Calculated properties

| compound | space group | case | theory | remark | result |
|---|---|---|---|---|---|
| (11-20)-oriented FeNi surface | #187 | 8.6 Å thin film | DFT-PBE | - | density of states within about 0.2 eV of the Fermi level 0.957 states/eV per atom; spin polarisation near the Fermi level -58.78 %; largest spin moment on one atom 3.055 μB |
| (010)-oriented Pb2Si surface | #44 | 20.8 Å thin film | DFT-PBE | doubtful: the cells may differ in a second way, such as a distortion that only some of them made, so their differences needn't come from the stated change | density of states within about 0.2 eV of the Fermi level 0.326 states/eV per atom |